Simulation summary

formula  symmetry  theory  remark  result
ordered SnS0.8Se0.2  I4/mmm  GGA-PBEsol  without LO-TO splitting  highest phonon wavenumber at q = 0 (without LO–TO splitting) 205 cm-1
Fe2Ga2Ge (iron gallium germanide)  C2/m  r2SCAN meta-GGA  not the ground state  cell volume per atom 14.8 Å³ per atom